compound, space group, functional, remark, alloy formation energy referenced to the Im-3m phases of vanadium and niobium [meV/atom]
cubic VNb, Pm-3m, r²SCAN, doubtful: it includes the strain energy of another functional's geometry, 61.15